DFT results

## MnPtGe (space group Pnma)
r2SCAN meta-GGA results
B<sub>0</sub>: 138 GPa

## GeN2 (space group I-4m2)
r2SCAN meta-GGA results
average volume per atom: 11.1 Å3/atom